| crystal | symmetry | method | reflectance at a wavelength of 450 nm [%] | reflectance at a wavelength of 550 nm [%] | reflectance at a wavelength of 633 nm [%] | reflectance at a wavelength of 650 nm [%] |
|---|---|---|---|---|---|---|
| Sc3PdZn8 | R3m, #160 | r2SCAN | 47 | 55 | 60 | 61 |